- a shorted capacitor of tetragonal (P4mm) PbTiO3 (001) between Ir-ended IrAl(001) electrodes, 17 cation planes thick, ending in TiO2, CsCl-type IrAl strained to fit the film, abrupt single-domain model, planes counted from the interface that the polarization points away from: r2SCAN+rVV10 (remark: not checked against measurements; the electrode is strained by up to 8.3%) mean cation Bader charge in cation plane 7 2.30 e, mean cation Bader charge in cation plane 8 1.43 e, mean cation Bader charge in cation plane 9 2.30 e, mean cation Bader charge in cation plane 10 1.43 e, mean cation Bader charge in cation plane 11 2.30 e, mean cation Bader charge in cation plane 12 1.43 e
- amorphous InGaZnO₄ surface at a coverage of 6.9 OH per nm², In atom (bonded to 3 C, and to O of the surface) of intact adsorbed InEt3, coverage 0.86 per nm²: PBEsol ΔSCF on r2SCAN+rVV10 geometries (remark: not checked against measurements; one small patch, and a learned potential made the glass; the surface is metastable, as it has a lower form) core-level In 3d5/2 binding-energy shift (relative to In bonded to 3 C in gaseous InEt3) -1.85 eV
- amorphous InGaZnO_x (In/Ga/Zn molar ratio 4/2/3), Ga atom (bonded to 5 O at 1.84 to 2.14 Å), defect-free, quenched sample 1: HSE06 on r2SCAN geometries (remark: such values missed their lab check; a learned potential made the glass; the sign means little, as η is near 1) quadrupole coupling C_Q of ⁷¹Ga -16.0 MHz
- product complex of the gas-phase reaction HfCp2Cl2 + HOSiH2OSiH2OH → Hf(OSiH2OSiH2OH)CpCl2 + CpH, singlet; second reactant: a molecular model of a pair of neighbouring silanols; surface modeled: silica: PW6B95-D3(BJ)//ωB97X-D3(BJ) (remark: not checked against measurements) enthalpy at 298 K relative to the separated reactants -69.6 kJ/mol
- dissociation of adsorbed RuH(PF₃)₃ into adsorbed Ru(PF₃)₃ and adsorbed H on the Ru/Si-terminated (110) surface of CsCl-type RuSi: rev-vdW-DF2 Ru-H distance in the transition state (breaking bond) 4.34 Å, magnitude of the transition state's imaginary frequency (rigid slab) 926 cm-1, net Bader charge on the adsorbate in the transition state -0.77 e, zero-point correction to the forward barrier -0.12 eV
- β-Si₃N₄(0001) with 6.0 OH/nm² and 6.0 NH/nm², (dimethylamino)trimethylsilane adsorbed, 1.50 nm² cell: r2SCAN+rVV10 (remark: not checked against measurements; the slab has a lower form) molecular adsorption energy (negative if bound) -0.94 eV
- the gas-phase dissociation In(acac) → In + acac, acac: acetylacetonato: r2SCAN-D4//ωB97X-D3(BJ) (remark: not checked against measurements) bond dissociation energy at 0 K 3.87 eV
- gaseous SiCl3I: ωB97X-D3(BJ) dipole moment 0.48 D
- gas-phase reaction Al(CH3CH(CH3)O)(CH3)2 → Al(CH3)3 + CH3CHO: r2SCAN-D4//PBE0-D3(BJ) (remark: not checked against measurements) reaction enthalpy at 298 K 179.0 kJ/mol
- bare W(110), full inhibitor layer of butyl(dimethylamino)dimethylsilane (bound by SiMe2(nBu)(NMe2) → SiC8H20N* + ½ H2), 1.48 nm² cell, 2.0 molecules per nm²: r2SCAN+rVV10 diameter of the widest opening once the most weakly held molecule is removed 3.5 Å, fraction of the surface covered by the molecules' van der Waals spheres 0.92, diameter of the widest opening 1.4 Å, mean height of the molecules' top atoms above the surface 7.8 Å
- Ge(110), with one H on each top Ge atom, etch step (*Ge)(*GeH)GeF2 + HF(g) + H2O(g) → (*Ge)GeF3 + *GeH2 + H2O(g) (HF breaking the Ge-Ge chain bond, with H2O as the proton's relay; once the site has reacted with 1 HF), 1.36 nm² cell: HSE06-D3(BJ)//r2SCAN+rVV10 (remark: its k-points omit Γ, so the gap may be too wide) lowest unoccupied level of the slab (after the step, with any gaseous product gone, relative to vacuum) -3.52 eV
- amorphous InGaZnO_x (In/Ga/Zn molar ratio 2/1/1), O atom (bonded to 1 In, 1 Ga and 1 Zn at 1.82 to 2.18 Å), defect-free, quenched sample 3: DFT-r2SCAN (remark: such values missed their lab check; a learned potential made the glass; the sign means little, as η is near 1) quadrupole coupling C_Q of ¹⁷O -3.55 MHz, field-gradient asymmetry η 0.96
- peroxide defect (q = +2) formed by hole self-trapping in amorphous In-Ga oxide with In:Ga = 2:1, on atoms within a few Å of an O site at the top of the valence band, originally bonded to In at 2.06 Å, In at 2.10 Å, In at 2.28 Å, Fermi level at the conduction band minimum, against the perfect film: DFT-HSE06 (remark: a learned potential made the glass; not checked against measurements, and a related check on crystals missed; one site in one model) formation energy (charge +2) 2.65 eV
- the aqueous cleavage of the Ge-O bond of GeH2(GeH3)-OH (a cluster model of germanium) by H3PO4, 3 further explicit waters, etchant at 1 mol/L, associative path: LC-ωPBE-D3(BJ)/SMD//B3LYP-D4 (remark: this method missed its lab check; the change with temperature is unreliable) log10 of the Eyring rate per bond in s⁻¹ (80 °C, 1 mol/L of etchant) 4.5, log10 of the Eyring rate per bond in s⁻¹ (160 °C, 1 mol/L of etchant) 4.3
- amorphous InGaZnO_x (In/Ga/Zn molar ratio 2/2/1), nearest metal to an H on metal at interstitial H (charge -1): HSE06 ΔSCF on r2SCAN geometries (remark: not checked against measurements; a learned potential made the glass; some sites aren't minima in HSE06; some sites include a lasting rearrangement of the glass; most sites probably have a lower form) scatter (1σ) of the core-level In 3d binding-energy shift (over 15 sites where that is In) 0.27 eV
- zinc blende SiGe (F4̄3m), boron interstitial, an ordered alloy, net spin 1 μB at charge 0 and 0 μB at charge -1, in a metastable form at charge -1: DFT-HSE06 (remark: one charge is never the lowest (negative U)) transition level above valence band (0/-1) 0.91 eV, transition level below conduction band (0/-1) 0.18 eV